A two-dimensional (2D) nanosheet of molybdenum trioxide (MoO3) (ε_biax = +1.6% in plane) was studied in PBE, where its conduction band minimum below the vacuum level equals 6.4 eV.

GaAl3O6 (R3) (+2.4% biaxial strain in the (0001) plane) was studied in PBE, where its CBM effective mass equals 0.35 mₑ.